{"compound": "Ge3Si7", "space_group": "Cm, monoclinic", "system": "(100) in-plane biaxial strain of +2%", "method": "DFT (LDA)", "remark": "doubtful: the gap is so narrow that the bands may be inverted", "hole mass (harmonic mean over directions) [m_e]": 0.156}
{"compound": "Ge3Si3N8", "space_group": "R-3m, rhombohedral", "method": "PET-MAD-S 1.6 (machine-learned potential)", "shear modulus (Hill average) [GPa]": 215.8, "Young's modulus (Hill average) [GPa]": 515.0, "elastic constant C11 [GPa]": 614.4, "elastic constant C12 [GPa]": 142.1, "elastic constant C13 [GPa]": 89.91, "elastic constant C33 [GPa]": 645.8}
{"compound": "Ca3Au3SbPAs", "space_group": "P-6", "method": "MACE-MPA-0 (machine-learned potential)", "remark": "without LO-TO splitting", "highest zone-center phonon frequency [cm⁻¹]": 210}
{"compound": "CdZnTe2", "space_group": "R3m, rhombohedral", "method": "DFT-PBE", "lowest optical phonon at the zone centre (negative if imaginary) [cm⁻¹]": 35.04}
{"compound": "YAlB2N4", "space_group": "R3m", "method": "DFT-PBEsol", "remark": "without LO-TO splitting", "highest zone-center phonon frequency [cm⁻¹]": 1104}
{"compound": "HfIr2NiSi4", "space_group": "Pm", "system": "+1.6% biaxial strain in the (010) plane, other dimensions held", "method": "DFT-PBEsol", "density of states within about 0.2 eV of the Fermi level [states/eV per atom]": 0.523}
{"compound": "Fe2Co3Ni3", "space_group": "R-3m", "method": "DFT-PBE", "volume [Å³ per atom]": 11.3}
{"compound": "YSc2AlN4", "space_group": "R-3m, rhombohedral", "method": "MACE-MPA-0 (machine-learned potential)", "volume [Å³ per atom]": 11.6}
{"compound": "Y3Sc2GaN6", "space_group": "Cm, monoclinic", "method": "PET-MAD-S 1.6 (machine-learned potential)", "remark": "without LO-TO splitting", "highest zone-center phonon frequency [cm⁻¹]": 637}
{"compound": "LiMg", "space_group": "P-6m2, hexagonal", "system": "(10-10) in-plane biaxial strain of +0.75%", "method": "MEAM (force field)", "lowest optical phonon at the zone centre (negative if imaginary) [cm⁻¹]": 87.83}
{"compound": "ScFe3Mn3Sn6", "space_group": "P6mm", "system": "-0.75% biaxial strain in the (0001) plane", "method": "DFT-PBE", "remark": "doubtful: the average over energy may be far from the value at the Fermi level itself, and can even change the other way", "density of states within about 0.4 eV of the Fermi level [states/eV per atom]": 0.690}
{"compound": "TaTiSi2", "space_group": "Cmmm, orthorhombic", "system": "biaxially strained by -3% in the (001) plane, cell otherwise fixed", "method": "PET-OMat-S (machine-learned potential)", "lowest optical phonon at the zone centre (negative if imaginary) [cm⁻¹]": -26.22}
{"compound": "GeSiO4", "space_group": "Cmmm, orthorhombic", "system": "(001) in-plane biaxial strain of +3%", "method": "HSE06@PBE", "theoretical band gap [eV]": 4.67}
{"compound": "CuScZr2", "space_group": "Pmm2", "system": "at 6 GPa", "method": "DFT-PBEsol", "volume [Å³ per atom]": 18.1}
{"compound": "SnGe3Se4", "space_group": "Cmmm, orthorhombic", "method": "SevenNet-0 (machine-learned potential)", "remark": "without LO-TO splitting", "highest zone-center phonon frequency [cm⁻¹]": 150}
{"compound": "SnPbSTe", "space_group": "R3m, rhombohedral", "method": "DFT-HSE06", "theoretical smallest direct gap [eV]": 1.771}
{"compound": "MgCdZn3O5", "space_group": "R3m, rhombohedral", "method": "DFT-PBE", "lowest optical phonon at the zone centre (negative if imaginary) [cm⁻¹]": 39.06}
{"compound": "K4Cl3Br", "space_group": "R-3m, rhombohedral", "system": "(0001) in-plane biaxial strain of +1%", "method": "RPBE+D3", "theoretical band gap [eV]": 5.05}
{"compound": "sodium scandium tetrafluoride", "space_group": "Cmmm, orthorhombic", "system": "under an applied pressure of 1 GPa", "method": "DFT-PBEsol", "shear modulus (Hill average) [GPa]": 21.62, "Young's modulus (Hill average) [GPa]": 57.26}
{"compound": "TaFe2", "space_group": "Fd-3m", "system": "on the lattice of ZrFe2", "method": "DFT-PBE", "density of states within about 0.2 eV of the Fermi level [states/eV per atom]": 1.198, "spin polarisation near the Fermi level [%]": -36.51, "largest spin moment on one atom [μB]": 1.668}
{"compound": "Sc3In2GaN6", "space_group": "P3m1, trigonal", "method": "revPBE", "theoretical band gap [eV]": 0.76}
{"compound": "Cd2AsBr", "space_group": "R3m", "method": "PET-OMat-S+D3(BJ) (machine-learned potential)", "lowest optical phonon at the zone centre (negative if imaginary) [cm⁻¹]": 29.17}
{"compound": "Tl4Ga4S3Se5", "space_group": "P3m1", "system": "+2% biaxial strain in the (0001) plane", "method": "DFT (LDA)", "energy relative to the unstrained cell [meV/atom]": 5.145, "mean in-plane stress, positive in tension [GPa]": 1.582}
{"compound": "SnPtS2Se2", "system": "two-dimensional (2D) nanosheet, +1.2% equibiaxial in-plane strain", "method": "DFT-PBE", "remark": "doubtful", "electron affinity [eV]": 5.05}